DFT results

We ran r2SCAN on TlAsF4 (C2) and found that its conduction-band effective mass along b is 1.0 m_0, its me* along c is 1.4 m_0 and its me* (⊥ bc) is 2.1 m_0.
When Fr5HCl4 (Immm) is calculated with r²SCAN+rVV10, the conduction-band effective mass along b is 0.45 m_0, the me*[100] is 0.55 m_0 and the me* along c is 2.7 m_0.
We ran r2SCAN on HgRu(SO4)2 (P-1) and found that its electron effective mass me* at 14° to [111] is 4.9 m_0, its electron effective mass at 23° from the normal to the bc plane is 7.5 m_0 and its effective mass of electrons (20° from the normal to the a–c plane) is 12 m_0.
When La3NiGaS7 (P63) is calculated with r2SCAN, the in-plane (ab) electron effective mass is 9.3 m_0 and the me* along c is 2.9 m_0.